formula & space group & system & method & result \\
\hline
Ta$_2$WMo$_2$ & I4mm, #107 & +0.75% isotropic strain within the (001) plane & GGA-PBE & mean atomic volume 17 Å³ per atom \\
ScNbO$_4$ & Cmmm, #65 & - & AM05 & electron band mass 0.82 mₑ \\